Computed values

The initial uptake of tricarbonyl(trimethylenemethane)ruthenium with no inhibitor on clean Co(0001) vs. amorphous SiO2 with 4.1 OH/nm² (p_precursor = 10 Pa) was studied in transition-state theory on rev-vdW-DF2//r2SCAN+rVV10 (no better than guessing on published processes) (remark: this method missed its lab check on sticking probabilities; first steps on ideal surfaces, not a film's selectivity; one patch of a glass that a learned potential made; the reference surface relaxed to a lower form; the slab has a lower form; this approach missed its lab check on selectivity; uptake on Co(0001) may be too high), where its lg of the substrate-to-substrate uptake rate ratio, Co(0001) divided by SiO2, T = 150 °C equals 8.7.